BaCaTi2O6 [P4/mmm], under uniaxial strain of -1% in the [001] direction
functional: PBE
remark: doubtful
hole mass (harmonic mean over directions): 1.214 m_e